Calculated properties

Formula	System	Method	Remark	H dissociation energy to interstitial H 5.0 Å into a-InGaZnO4, E_F at mid-gap of a-InGaZnO4 [eV]
C on O's site with added H near the interface of amorphous SiO2 on amorphous InGaZnO4 (model 2)	6.6 Å into the amorphous InGaZnO4 from interface 1	HSE06	one site in one model; includes a wider rearrangement of the stack; an unsure charge correction; the passivant doesn't stay bonded at the defect; binding against interstitial H probably comes from the glass's unlike sites, not an attraction; its depth differs with its charge; not checked against measurements	0.42